Calculations on the band of the bend of CH bonded to two C and Hf (mixed with the C-C stretch of CH bonded to two C and Hf; the 4th highest in wavenumber of 6 such; 2 modes per cell) at the reacting site after the step O-H* + HfCp(NMe2)3 → O-Hf(C5H5)(NMe2)2* + HNMe2 on SiO2(101) (α-cristobalite, 4.9 single silanols/nm²) (1.6 nm² per periodic cell) with r2SCAN+rVV10 (remark: such values missed their lab check in r2SCAN+rVV10; the product may have lower forms) yield a harmonic wavenumber of the band's lowest mode of 1030 cm-1 and a harmonic wavenumber of the band's highest mode of 1047 cm-1.